Crystal; Symmetry; expt.; Theory; Antiferromagnetic ordering temperature [K]; Mean-field estimate of the ordering temperature [K]; Curie–Weiss temperature [K]; Spin wave (SW) bandwidth W_SW [meV]; Highest magnon speed [km/s]; Lowest magnon velocity [km/s]
Mg4CoO5; P-1; -; r2SCAN+U; 3.8; 28; 22; 9.4; 0.40; 0.14
perovskite LuCrO₃; -; Néel temperature 112 K (Cr sublattice); r2SCAN+U; 49; 71; -73; 13; 4.7; 3.1